[vdW-DF3-opt2] orthorhombic SnBa2Ge [Amm2, orthorhombic], +2.25% (001) biaxial strain: near-Fermi-level density of states (DOS, window half-width ≈ 0.2 eV) = 0.357 states/eV per atom, average electron speed at the Fermi level = 3.213 10⁵ m/s
[HISS] tetragonal SnCd4Se5 [I4/mmm, tetragonal]: near-Fermi-level density of states (DOS, window half-width ≈ 0.2 eV) = 0.068 states/eV per atom
[SCAN+rVV10] TiP-type ZrAs, shear strain of +1.8% between the [11-20] and [0001] directions: near-Fermi-level density of states (DOS, window half-width ≈ 0.2 eV) = 0.303 states/eV per atom, energy relative to the unstrained structure = 2.410 meV per atom, shear component of the stress tensor = 2.119 GPa
[r2SCAN meta-GGA] LiZrBi [P4/nmm], on the lattice of ScZrBi: near-Fermi-level density of states (DOS, window half-width ≈ 0.2 eV) = 0.860 states/eV per atom
[r2SCAN meta-GGA] orthorhombic CoB [Pnma, orthorhombic], -3% (010) biaxial strain: near-Fermi-level density of states (DOS, window half-width ≈ 0.2 eV) = 0.145 states/eV per atom, energy relative to the unstrained structure = 24.25 meV per atom, half-trace of the in-plane stress tensor (compression negative) = -18.01 GPa
[vdW-DF3-opt1] D022 Pd3Nb [I4/mmm, tetragonal], shear strain of +3.6% between the [110] and [001] directions: near-Fermi-level density of states (DOS, window half-width ≈ 0.2 eV) = 0.481 states/eV per atom, average electron speed at the Fermi level = 4.519 10⁵ m/s, energy relative to the unstrained structure = 7.207 meV per atom, shear component of the stress tensor = 4.244 GPa
[GGA-PBEsol] tetragonal Rh3V2Mg [P4/mmm, tetragonal]: near-Fermi-level density of states (DOS, window half-width ≈ 0.2 eV) = 1.114 states/eV per atom, spin polarisation near the Fermi level = 1.13 %, Hill shear modulus = 78.37 GPa, Young's modulus E in the Hill approximation = 205.5 GPa, second-order elastic constant C11 = 291.8 GPa, second-order elastic constant C12 = 116.6 GPa
[HSE06 hybrid DFT] tetragonal GaZn2V [P4/mmm, tetragonal]: near-Fermi-level density of states (DOS, window half-width ≈ 0.2 eV) = 0.242 states/eV per atom, average electron speed at the Fermi level = 5.798 10⁵ m/s, Hill shear modulus = 83.81 GPa, Young's modulus E in the Hill approximation = 206.4 GPa, second-order elastic constant C11 = 235.3 GPa, second-order elastic constant C12 = 81.51 GPa
[v2-sregTM] cubic PdMgTe [F-43m, cubic]: near-Fermi-level density of states (DOS, window half-width ≈ 0.2 eV) = 0.062 states/eV per atom
[r2SCAN+rVV10] monoclinic ZnNiNa2O4 [P2/m, monoclinic], -1.2% strain applied along the [100] axis: near-Fermi-level density of states (DOS, window half-width ≈ 0.2 eV) = 0.280 states/eV per atom, energy relative to the unstrained structure = 0.990 meV per atom, uniaxial tensile stress (negative in compression) = -2.562 GPa
[r2SCAN+SOC] Hf4SnPN2 [P-6m2]: near-Fermi-level density of states (DOS, window half-width ≈ 0.2 eV) = 0.270 states/eV per atom
[TPSS] cubic FeSi [Pm-3m, cubic], +1% (110) biaxial strain (remark: doubtful: the average over energy may be far from the value at the Fermi level itself, and can even change the other way): near-Fermi-level density of states (DOS, window half-width ≈ 0.2 eV) = 0.312 states/eV per atom
[GGA-PBEsol] tetragonal AlW [P4/nmm, tetragonal], in the unit cell of WSi: near-Fermi-level density of states (DOS, window half-width ≈ 0.2 eV) = 0.482 states/eV per atom, average electron speed at the Fermi level = 4.252 10⁵ m/s
[GGA-PBEsol] rhombohedral Ir3CoW2 [R-3m, rhombohedral] (remark: not the ground state): near-Fermi-level density of states (DOS, window half-width ≈ 0.2 eV) = 1.271 states/eV per atom, spin polarisation near the Fermi level = -15.20 %, Hill shear modulus = 157.6 GPa, Young's modulus E in the Hill approximation = 408.8 GPa, second-order elastic constant C11 = 572.0 GPa, second-order elastic constant C12 = 225.6 GPa
[GGA-PBEsol] rhombohedral Al3B2P3N2 [R3m, rhombohedral]: near-Fermi-level density of states (DOS, window half-width ≈ 0.2 eV) = 0.176 states/eV per atom
[vdW-DF2] VRh [Cmmm]: near-Fermi-level density of states (DOS, window half-width ≈ 0.2 eV) = 0.882 states/eV per atom, average electron speed at the Fermi level = 2.594 10⁵ m/s
[GGA-PBEsol] hexagonal InTaTiC [P63mc, hexagonal]: near-Fermi-level density of states (DOS, window half-width ≈ 0.2 eV) = 0.331 states/eV per atom, Hill shear modulus = 108.4 GPa, Young's modulus E in the Hill approximation = 267.5 GPa, second-order elastic constant C11 = 317.6 GPa, second-order elastic constant C12 = 96.79 GPa, second-order elastic constant C13 = 99.08 GPa
[HSE06 hybrid DFT] cubic NiHg [Pm-3m, cubic], -0.75% (001) biaxial strain: near-Fermi-level density of states (DOS, window half-width ≈ 0.2 eV) = 0.402 states/eV per atom, average electron speed at the Fermi level = 8.612 10⁵ m/s, energy relative to the unstrained structure = -0.195 meV per atom, half-trace of the in-plane stress tensor (compression negative) = 0.252 GPa
[DFT-LDA] trigonal InAgAu2Ni [P3m1, trigonal]: near-Fermi-level density of states (DOS, window half-width ≈ 0.2 eV) = 0.495 states/eV per atom
[r2SCAN+rVV10] tetragonal Ni6SiSb [P4/mmm, tetragonal]: near-Fermi-level density of states (DOS, window half-width ≈ 0.2 eV) = 0.524 states/eV per atom
[GGA-PBEsol] orthorhombic RhCuW2 [Pmm2, orthorhombic]: near-Fermi-level density of states (DOS, window half-width ≈ 0.2 eV) = 0.668 states/eV per atom, average electron speed at the Fermi level = 4.141 10⁵ m/s, Hill shear modulus = 82.80 GPa, Young's modulus E in the Hill approximation = 226.5 GPa, free-carrier plasma energy averaged over all directions = 5.195 eV, directionally averaged resistivity–mean free path product = 9.008 10⁻¹⁶ Ω m²
[AM05] tetragonal Al4NiSi [P4/mmm, tetragonal], in the unit cell of PtAl4Si: near-Fermi-level density of states (DOS, window half-width ≈ 0.2 eV) = 0.347 states/eV per atom
[GGA-PBEsol] BaMgPd2In2 [P-3m1]: near-Fermi-level density of states (DOS, window half-width ≈ 0.2 eV) = 0.526 states/eV per atom
[TM] RhCoPd2As2 [P-4m2]: near-Fermi-level density of states (DOS, window half-width ≈ 0.2 eV) = 0.183 states/eV per atom
[GGA-PBEsol] cubic Pd2HfMg [Fm-3m, cubic], +3% biaxial strain parallel to (111), zero out-of-plane strain: near-Fermi-level density of states (DOS, window half-width ≈ 0.2 eV) = 0.599 states/eV per atom, average electron speed at the Fermi level = 5.938 10⁵ m/s, energy relative to the unstrained structure = 27.82 meV per atom, half-trace of the in-plane stress tensor (compression negative) = 8.250 GPa
[r2SCAN+D3(BJ)] monoclinic CuRhTe4 [P2/m, monoclinic]: near-Fermi-level density of states (DOS, window half-width ≈ 0.2 eV) = 0.339 states/eV per atom
[DFT-LDA] 1T-TiS2 [P-3m1, trigonal]: near-Fermi-level density of states (DOS, window half-width ≈ 0.2 eV) = 0.185 states/eV per atom, average electron speed at the Fermi level = 2.844 10⁵ m/s
[r2SCAN meta-GGA] trigonal AlW2HfN4 [P3m1, trigonal]: near-Fermi-level density of states (DOS, window half-width ≈ 0.2 eV) = 0.547 states/eV per atom
[WC] Y2PtSi [Amm2]: near-Fermi-level density of states (DOS, window half-width ≈ 0.2 eV) = 0.643 states/eV per atom, average electron speed at the Fermi level = 3.077 10⁵ m/s
[DFT-LDA] monoclinic Sc4GeSe2S [P2/m, monoclinic]: near-Fermi-level density of states (DOS, window half-width ≈ 0.2 eV) = 0.389 states/eV per atom
[DFT-LDA] cubic Ag2CaSr [Fm-3m, cubic]: near-Fermi-level density of states (DOS, window half-width ≈ 0.2 eV) = 0.726 states/eV per atom, average electron speed at the Fermi level = 5.967 10⁵ m/s
[HSE12+SOC] orthorhombic NbTiSi2 [Immm, orthorhombic]: near-Fermi-level density of states (DOS, window half-width ≈ 0.2 eV) = 0.297 states/eV per atom, average electron speed at the Fermi level = 7.444 10⁵ m/s